* 4H-SiC, Al-As pair (Al_Si–As_Si), 4H, 0 charge state, two Si sites coordinated by 4 C (1.89–1.90 Å) and by 4 C (1.88–1.89 Å) respectively: DFT (r2SCAN) (remark: such values missed their lab check) defect-induced change in the 1s binding energy of one carbon atom 1.2 Å from the center of the defect (initial-state model, relative to the perfect crystal) 0.18 eV, mean C 1s BE shift vs. defect-free bulk in the initial-state approximation (2 atoms 2.5 Å from the defect centre, lower-valued of 2 groups at this distance) -0.72 eV, initial-state C 1s core-level binding energy shift relative to the pristine crystal, averaged over 2 atoms at 2.5 Å from the defect center (higher value of 2 inequivalent site types at that distance) 0.86 eV, carbon 1s initial-state core-level shift (CLS) in binding energy with respect to the pristine crystal, for the one atom with the lower value among 2 inequivalent types 3.3 Å from the center of the defect -0.75 eV, C 1s BE(defective) − BE(pristine), initial state only, single atom, higher-valued of 2 kinds of site at 3.3 Å from the defect centre 0.83 eV, Si 2p ΔBE (initial state, defective minus perfect crystal, 2-atom average at 3.4 Å from the defect center) -0.18 eV
* diamond (C), Mg-Sn pair (Mg_C–Sn_C), charge state -2: DFT (r2SCAN) (remark: such values missed their lab check; one k-point can split like atoms by about 0.3 eV) carbon 1s initial-state core-level shift (CLS) in binding energy with respect to the pristine crystal, for the one atom with the lower value among 2 inequivalent types 2.8 Å from the center of the defect -4.36 eV, C 1s BE(defective) − BE(pristine), initial state only, single atom, higher-valued of 2 kinds of site at 2.8 Å from the defect centre -2.83 eV, mean C 1s BE shift vs. defect-free bulk in the initial-state approximation (2 atoms 3.0 Å from the defect centre, lower-valued of 2 groups at this distance) -1.24 eV, C 1s BE(defective) − BE(pristine), initial state only, single atom, higher-valued of 2 kinds of site at 3.0 Å from the defect centre -0.66 eV